DFT results

orthorhombic BiCdMgLi2Sb [Pmm2] by r2SCAN+D3(BJ) => excess enthalpy over a mechanical mixture of P-4m2 Li2MgCdBi2 and P-4m2 Li2MgCdSb2 2.396 meV atom⁻¹